DFT results

compound & symmetry & functional & remark & result \\
\hline
Na$_{2}$La$_{2}$Se$_{3}$S & Cm, monoclinic & GGA-PBEsol & doubtful & hole conductivity effective mass (directional harmonic mean) 1.314 mₑ \\
La$_{2}$In$_{3}$AgS$_{8}$ & Imm2, orthorhombic & HSE & - & hole conductivity effective mass (directional harmonic mean) 1.144 mₑ; ΔH$_{mix}$ relative to La$_{5}$AgS$_{8}$ (F$\bar{4}$3m) and In$_{5}$AgS$_{8}$ (F$\bar{4}$3m) 66.15 meV per atom \\
Zn$_{2}$AsI & I$\bar{4}$2d, tetragonal & GGA-PBEsol & - & hole conductivity effective mass (directional harmonic mean) 0.231 mₑ; G$_{Hill}$ 18.34 GPa; VRH Young's modulus 47.94 GPa; second-order elastic constant C$_{11}$ 55.12 GPa; second-order elastic constant C$_{12}$ 32.66 GPa; second-order elastic constant C$_{13}$ 33.50 GPa \\
AgPbP & R3m, rhombohedral & r²SCAN & - & hole conductivity effective mass (directional harmonic mean) 0.267 mₑ \\
ThCu₂Br₆ & P3̄1m, No. 162 & BEEF-vdW & doubtful & hole conductivity effective mass (directional harmonic mean) 2.675 mₑ \\
ordered Rb₀.₅K₀.₅SbF₄ & C2, No. 5 & GGA-PBEsol & doubtful & hole conductivity effective mass (directional harmonic mean) 4.469 mₑ \\
SrAg$_{2}$S$_{2}$ & I4/mmm, tetragonal & GGA-PBEsol & doubtful & hole conductivity effective mass (directional harmonic mean) 0.563 mₑ \\
Sn$_{4}$SiGe$_{3}$Se$_{12}$ & P1, triclinic & LDA & - & hole conductivity effective mass (directional harmonic mean) 0.903 mₑ \\
CsNa$_{2}$BN$_{2}$ & I4/mmm, tetragonal & GGA-PBEsol & - & hole conductivity effective mass (directional harmonic mean) 2.736 mₑ; G$_{Hill}$ 21.50 GPa; VRH Young's modulus 55.47 GPa; second-order elastic constant C$_{11}$ 74.92 GPa; second-order elastic constant C$_{12}$ 30.95 GPa \\
Ba$_{2}$HFCl$_{2}$ & P$\bar{4}$m2, tetragonal & TPSS & doubtful & hole conductivity effective mass (directional harmonic mean) 4.048 mₑ \\
LiYS$_{2}$ & P$\bar{3}$m1, trigonal & GGA-PBEsol & - & hole conductivity effective mass (directional harmonic mean) 0.531 mₑ; G$_{Hill}$ 28.35 GPa; VRH Young's modulus 71.02 GPa; second-order elastic constant C$_{11}$ 119.1 GPa; second-order elastic constant C$_{12}$ 34.72 GPa \\
Mg$_{4}$Sb$_{2}$O & I4/mmm, tetragonal & r²SCAN & - & hole conductivity effective mass (directional harmonic mean) 0.354 mₑ \\
GaAl2B2As5 & R3m & HLE17 & - & hole conductivity effective mass (directional harmonic mean) 0.186 mₑ \\
NaK2F3 & I4/mmm & TM & doubtful & hole conductivity effective mass (directional harmonic mean) 3.720 mₑ \\
NaLuBi$_{2}$O$_{6}$ & R3, rhombohedral & GGA-PBEsol & - & hole conductivity effective mass (directional harmonic mean) 1.602 mₑ; G$_{Hill}$ 44.82 GPa; VRH Young's modulus 117.3 GPa; second-order elastic constant C$_{11}$ 186.1 GPa; second-order elastic constant C$_{12}$ 92.57 GPa \\
Cu$_{2}$MgSiO$_{4}$ & C2/m, monoclinic & HSE & doubtful & hole conductivity effective mass (directional harmonic mean) 2.470 mₑ \\